We ran ωB97X-D3(BJ) on the homogeneous gas reaction in which IrCl(CO)<sub>3</sub> oxidatively adds CH<sub>3</sub>OH to afford IrH(CH<sub>3</sub>O)Cl(CO)<sub>3</sub> and found that its q<sub>Hirshfeld</sub>(Ir) in the first reactant is 0.00 e, its length of the reacting O–H bond in the second reactant is 0.96 Å, its Mayer's bond order for the reacting oxygen-hydrogen bond in the second-listed reactant is 0.98 and its Hirshfeld partial charge on the O atom of the second reactant is -0.26 e.